According to r²SCAN, trigonal NaLaNiH₆ (space group P3m1) has an effective mass of holes in the a–b plane of 1.9 m_e and an effective hole mass along the crystallographic c axis of 2.8 m_e.
According to r²SCAN, monoclinic Rb₃RhF₆ (space group C2/m) has a hole effective mass along [010] of 44 m_e.
According to r²SCAN, rhombohedral K₇(O₂)₆Cl (space group R3̄) has an effective mass of holes in the a–b plane of 42 m_e and an effective hole mass along the crystallographic c axis of 14 m_e.
At the r²SCAN level, PbAl2Si2O8 (space group C2/c) shows a valence-band hole effective mass at an angle of 4° to c of 4.6 m_e and an effective hole mass along a direction tilted 4° from the normal to the b–c plane of 25 m_e.
According to r²SCAN, MgCdIn4S8 (space group R3m) has an effective mass of holes in the a–b plane of 1.8 m_e and an effective hole mass along the crystallographic c axis of 1.8 m_e.
At the r2SCAN+rVV10 level, triclinic C₈H₈N₂O₄S₂ (space group P1̄) shows a hole effective mass along the a axis of 3.9 m_e.
At the r²SCAN level, trigonal K₃LiCu₂F₉ (space group P3̄m1) shows an effective mass of holes in the a–b plane of 9.9 m_e and an effective hole mass along the crystallographic c axis of 30 m_e.
At the r2SCAN+rVV10 level, LaHCl2 (space group R3m) shows an effective mass of holes in the a–b plane of 2.7 m_e and an effective hole mass along the crystallographic c axis of 4.7 m_e.